compound	symmetry	system	method	remark	result	experimental value
SrH2CaO2BrCl	Cm, No. 8	lattice fixed to that of SrH2PbO2BrCl	PBEsol	-	lowest optical phonon at the zone centre (negative if imaginary) 48.57 cm⁻¹; mean electronic relative permittivity 3.088; long-wavelength refractive index (mean over directions) 1.757	-
chalcopyrite BeSnP2	-	-	r2SCAN	without LO-TO splitting	highest zone-center phonon frequency 566 cm⁻¹	-
BaSrPt2Ge6	Amm2, No. 38	-	rev-vdW-DF2	-	volume 22.1 Å³ per atom	-
Mo2BGa	P63/mmc, No. 194	-	r2SCAN+SOC	-	computed band gap 0.00 eV	-
B4P2AsSb	P3m1, No. 156	-	WC	-	computed band gap 0.26 eV	-
CsLaS2O8	P-3m1, No. 164	-	HSE06	-	computed band gap 6.88 eV	-
Sn2TaNbO7	Cm, No. 8	-	r2SCAN	-	mean electronic relative permittivity 5.672; long-wavelength refractive index (mean over directions) 2.382	-
CaSc2Au3	P4/mmm, No. 123	-	HISS	-	computed band gap 0.00 eV	-
AgCd2GaSe3S	Cm	-	LDA	doubtful: it includes the strain energy of another functional's geometry	energy of mixing from AgCd2GaS4 and AgCd2GaSe4 in the I-42m structure 2.671 meV/atom	-
Y3S2	R-3m, No. 166	-	PBEsol	-	volume 23.3 Å³ per atom	-
CuAlSe2	P42/m, No. 84	+1.5% biaxial strain parallel to (001)	HSE06	-	computed band gap 3.80 eV	unstrained CuAlSe2 (I-42d): band gap = 2.6 eV
Sc3Br2ClI6	Cm, No. 8	-	vdW-DF3-opt2	-	mean electron effective mass 3.08 electron masses	-